Task: estimate the r2SCAN+rVV10 result for a C atom (bonded to 2 O and C) of intact adsorbed CF3COOH on pristine Cu(111) (areal coverage of 1.14 per square nanometer).
Answer: shortest bond length C-O 1.22 Å, longest bond length C-O 1.30 Å, bond length C-C 1.54 Å and height above the adsorbate-free surface's top heavy atom 3.1 Å

Task: estimate the r2SCAN+rVV10 result for a C atom (in C2H4O2; bonded to 2 O and C, and to Si of the surface) of reacted acetic acid (inserted into a surface Si-Si bond) on dimerized Si(100) (2×1) fully covered by OH/H pairs, one per dimer, with the OH groups in line along one side of the row (areal coverage of 0.85 per square nanometer) (remark: other products may be lower).
Answer: shortest bond length C-O 1.41 Å, longest bond length C-O 1.42 Å, bond length C-C 1.52 Å, bond length C-Si (to the surface) 1.95 Å and height above the adsorbate-free surface's top heavy atom 0.0 Å

Q: What does r2SCAN+rVV10 give for a C atom (bonded to 2 O and C, and to O of the surface) of intact adsorbed CF3COOH on hydroxylated monoclinic HfO2(-111), with 2.3 terminal OH and 2.3 bridging OH per nm² (coverage 0.76 per nm²) (remark: at best metastable, as a reacted form is lower; a bond of the surface opens)?
A: The shortest bond length C-O is 1.32 Å, the longest bond length C-O is 1.45 Å, the bond length C-C is 1.55 Å, the bond length C-O (to the surface) is 1.42 Å and the height above the adsorbate-free surface's top heavy atom is 0.3 Å.

Q: What does r2SCAN+rVV10 give for a C atom (bonded to 2 O and C) of intact adsorbed acetic acid on pristine MgO (100) facet (areal coverage of 0.71 per square nanometer) (remark: at best metastable, as a reacted form is lower)?
A: The shortest bond length C-O is 1.21 Å, the longest bond length C-O is 1.34 Å, the bond length C-C is 1.49 Å and the height above the adsorbate-free surface's top heavy atom is 3.2 Å.

Task: estimate the r2SCAN+rVV10 result for a C atom (bonded to 2 O and C, and to Ru of the surface) of intact adsorbed CF3COOH on pristine Ru(0001) (areal coverage of 0.99 per square nanometer).
Answer: shortest bond length C-O 1.35 Å, longest bond length C-O 1.49 Å, bond length C-C 1.53 Å, bond length C-Ru (to the surface) 2.12 Å and height above the adsorbate-free surface's top heavy atom 1.9 Å

Task: estimate the r2SCAN+rVV10 result for a C atom (in C2F3O2; bonded to 2 O and C) of reacted CF3COOH (split into C2F3O2 (on Al) and H (on O)) on clean α-Al$_2$O$_3$(0001) slab (areal coverage of 0.73 per square nanometer) (remark: other products may be lower).
Answer: shortest bond length C-O 1.22 Å, longest bond length C-O 1.28 Å, bond length C-C 1.56 Å and height above the adsorbate-free surface's top heavy atom 2.4 Å

Task: estimate the r2SCAN+rVV10 result for a C atom (bonded to 2 O and C, and to N of the surface) of intact adsorbed tBuCOOH on pristine TiN (100) facet (areal coverage of 0.86 per square nanometer) (remark: at best metastable, as a reacted form is lower).
Answer: shortest bond length C-O 1.34 Å, longest bond length C-O 1.56 Å, bond length C-C 1.55 Å, bond length C-N (to the surface) 1.48 Å and height above the adsorbate-free surface's top heavy atom 1.8 Å

Task: estimate the r2SCAN+rVV10 result for a C atom (bonded to 2 O, and to Ru of the surface) of intact adsorbed CO2 on pristine RuAl (110) facet (areal coverage of 1.00 per square nanometer).
Answer: shortest bond length C-O 1.23 Å, longest bond length C-O 1.24 Å, bond length C-Ru (to the surface) 2.03 Å and height above the adsorbate-free surface's top heavy atom 1.9 Å